Within r²SCAN, In6PAs5 in #21 (+2% isotropic strain within the (100) plane) is found to have a longest distance from In to its first shell of neighbours of 2.661 Å and a strain normal to the (100) plane of -2.197 %.

Within r²SCAN, wolframite-type InVO4 (-1% isotropic strain within the (100) plane) is found to have a longest distance from In to its first shell of neighbours of 2.291 Å and a strain normal to the (100) plane of 0.951 %.

Within r²SCAN, Ni3In2Te2 in C2/m (+1% biaxial strain in the (100) plane) is found to have a longest distance from In to its first shell of neighbours of 2.696 Å and a strain normal to the (100) plane of -1.055 %.

Within PBEsol, YFeIn in C2/m (at 8 GPa) is found to have a longest distance from In to its first shell of neighbours of 2.655 Å and a change in volume of -7.586 %.

Within r²SCAN, InGaAl3Sb5 in #8 (-0.8% isotropic strain within the (001) plane) is found to have a longest distance from In to its first shell of neighbours of 2.817 Å and a strain normal to the (001) plane of 0.701 %.

In3Al2Sb3As2 in #8 (-1% isotropic strain within the (001) plane) was studied in HSE06, where its longest distance from In to its first shell of neighbours equals 2.813 Å and its strain normal to the (001) plane equals 0.825 %.